- wurtzite AlN (P63mc), Si on Al's site next to a vacancy of N, charge -3, spin 1/2, about Cs symmetry, nucleus: N with 3 Al at 1.80 to 1.82 Å, 2.66 Å from the atom with the most spin, mean of 2 alike: DD-PBE0 on HSE06 geometries (remark: the sign means little, as η is near 1) quadrupole coupling eQVzz/h of ¹⁴N 0.24 MHz